First-principles data

GGA-PBEsol predicts that monoclinic NaLi₂F₃ in #10 (ε_biax = +1% in the (010) plane, all other strains zero) has a mean electron effective mass of 0.72 m_e.
PET-MAD-S 1.6 (machine-learned potential) predicts that Sc2TaNbRu4Si4 in Pm (+2.25% shear strain between [001] and [100]) has an energy relative to the unstrained cell of 1.972 meV/atom and a shear stress of 1.835 GPa.
r²SCAN predicts that orthorhombic Si₈CGe₇ in #38 (+2% strain along [100], no Poisson relaxation) has a density of states within about 0.4 eV of the Fermi level of 0.054 states/eV per atom, an energy relative to the unstrained cell of 4.232 meV/atom and a uniaxial stress, positive in tension of 3.439 GPa.
HSE predicts that orthorhombic TaNbP₂ in #44 (uniaxial [010] strain of +1%) (remark: doubtful: the step to a band edge, which was taken from another method's bands, may not hold here) has a calculated band gap of 0.00 eV.